First-principles data

crystal & symmetry & system & method & result \\
\hline
Cd$_4$ZnS$_5$ & Imm2 & - & Stillinger-Weber (force field) & bulk modulus B 63 GPa \\
ZnCd$_3$STe$_3$ & R3m & - & mTASK & hole effective mass (harmonic mean over directions) 0.354 m₀ \\
Sr$_2$Fe$_2$OSe$_2$F$_2$ (100) surface & I4/mmm & 4.0 Å film & PBEsol & magnetization M 0.9 μB/atom \\
Co2Pt2NiAl & - & (010) film, about 7 Å thick (on the ordered crystal's own axes), with Fe for the outermost Al & LDA & mean density of states in a window of roughly ±0.2 eV centred on E$_F$ 1.259 states/eV per atom; spin polarization around the Fermi energy -64.55 %; highest spin moment of any atom 2.955 μB \\
Zr$_6$B$_2$CS$_3$ & C2/m & - & PBEsol & mean density of states in a window of roughly ±0.4 eV centred on E$_F$ 0.339 states/eV per atom; shear modulus (VRH average) 104.4 GPa; Hill Young's modulus E$_H$ 256.3 GPa; Poisson's ratio (Hill) 0.228; v$_L$ (polycrystal) 7.030 km/s; polycrystalline transverse sound velocity 4.175 km/s \\
BaPtPd$_2$Ga$_4$ & R$\bar{3}$m & neutral interstitial N atom, 32-atom cell & SG4 & mean density of states in a window of roughly ±0.4 eV centred on E$_F$ 0.379 states/eV per atom \\
Co3Pt5 & P4/mmm & - & PBEsol & magnetization M 0.9 μB/atom \\
Mo$_2$RhCo & P4/mmm & Nb atom occupying a Mo lattice site, 1 in 16 & HSE06 & mean density of states in a window of roughly ±0.4 eV centred on E$_F$ 0.456 states/eV per atom \\
Cd$_2$Zn$_5$S$_6$Te & R3m & - & r2SCAN+D4 & theoretical maximum bandgap in the neighbourhood of the Fermi energy 0.550 eV; theoretical energy gap between occupied and unoccupied states 0.550 eV \\
Hf$_6$MoAl (100) surface & I4/mmm & 11.3 Å film & LDA & mean density of states in a window of roughly ±0.2 eV centred on E$_F$ 0.932 states/eV per atom \\
CrClBr$_2$ & C2/m & - & r2SCAN+rVV10 & cell parameter a 6.285 Å; unit cell dimension b 10.61 Å; lattice parameter c 6.398 Å; density ρ 4.054 g/cc; average nearest-neighbour interatomic distance 2.426 Å; lattice parameter β (conventional cell) 108.3 ° \\
FeSi2 & P4/mmm & Mo substituting for Si, 1 in 16 & r2SCAN & cell parameter a 2.671 Å; lattice parameter c 5.222 Å; average distance from the impurity site to the 5 nearest atoms 2.538 Å; volume change per atom 1.554 % \\